## hydroxylated hexagonal La₂O₃(0001) surface at a coverage of 10.0 OH nm⁻², N atom (in C7H11HfN; bonded to 2 C and Hf; accepting 2 H bonds from O) of the adsorbed product of the step O-H* + O-Hf(C5H5)(NMe2)2* → (O)2Hf(C5H5)(NMe2)* + HNMe2 (earlier: HfCp(NMe2)3 binds at O-H and loses NMe2 as HNMe2), adsorption density 0.83 nm⁻²
r²SCAN ΔSCF on r²SCAN+rVV10 geometries results
remark: not checked against measurements; one of several forms of this termination; the surface is metastable, as it has a lower form; the product may have lower forms
initial-state part of the N 1s shift (relative to N bonded to 2 C and Hf in gaseous HfCp(NMe2)3, a mean over 3 such atoms): -0.14 eV

## (111)Si/Si₃N₄ structure, N atom (bonded to 3 Si at 1.76 to 1.77 Å; 3.4 Å from the defect's centre; 0.7 Å into the amorphous Si3N4 from the interface) at an N vacancy (charge 0; spin moment 1 μB; 1.2 Å into the amorphous Si3N4 from the interface) in a stack
PBEsol ΔSCF on HSE06 geometries results
remark: atoms' shifts narrowly missed their lab check; one small model of the interface
initial-state part of the N 1s shift (relative to the same atom without the defect): -0.07 eV
final-state (screening) part of the N 1s shift (relative to the same atom without the defect): -0.15 eV

## α-cristobalite SiO2(101) with 4.9 single silanols per nm², N atom (in C4H11N2Sb; bonded to 2 C and Sb; accepting an H bond from O) of the adsorbed product of the step O-Sb(NMe2)2* + H → O-Sb(NMe2)(NMeCH2)* + H2 (earlier: Sb(NMe2)3 binds at O-H and loses NMe2 as HNMe2), coverage 0.61 per nm²
r²SCAN ΔSCF on r²SCAN+rVV10 geometries results
remark: not checked against measurements; the product may have lower forms
initial-state part of the N 1s shift (relative to N bonded to 2 C and Sb in gaseous Sb(NMe2)3): 1.40 eV

## TiN(111) slab capped by a complete O plane in place of the next N plane, with one O–H bond per three capping O atoms, N atom (in C12H35HfN4; bonded to H, 2 C and Hf; donating an H bond to O; one of 3 alike) of reacted Hf(NEtMe)4 (turned into C12H35HfN4 (with H3 from the slab, on O)), adsorption density 0.62 nm⁻²
r²SCAN ΔSCF on r²SCAN+rVV10 geometries results
remark: its lab check passed, but had no case like this; an idealized termination; other products may be lower
initial-state part of the N 1s shift (relative to the substrate's own line): 1.89 eV

## β-Si₃N₄(0001) slab terminated by 6.0 NH₂ and 6.0 NH per square nanometer of surface, N atom (in C12H30HfN3; bonded to 2 C and Hf; accepting an H bond from N; one of 3 alike) of the adsorbed product of the step N-H* + Hf(NEt2)4 → N-Hf(NEt2)3* + HNEt2, adsorption density 0.67 nm⁻²
r²SCAN ΔSCF on r²SCAN+rVV10 geometries results
remark: not checked against measurements; the product may have lower forms
initial-state part of the N 1s shift (relative to N bonded to 2 C and Hf in gaseous Hf(NEt2)4): -0.54 eV

## GaN with SiO₂ films on its polar faces, N atom (bonded to 1 Si at 1.77 Å and 3 Ga at 1.94 to 2.00 Å; bonded to the added Si; 1.5 Å into the GaN from the interface at the Ga face (0001) of GaN) at a Ga dangling bond (backed by three N) with Si in place of the Ga (charge +1; spin moment 1 μB; 0.8 Å into the GaN from the interface at the Ga face (0001) of GaN) in a stack
PBEsol ΔSCF on HSE06 geometries results
remark: atoms' shifts narrowly missed their lab check; one small model of the interface
initial-state part of the N 1s shift (relative to the mean line inside the GaN without the defect): 0.44 eV
final-state (screening) part of the N 1s shift (relative to the mean line inside the GaN without the defect): 0.16 eV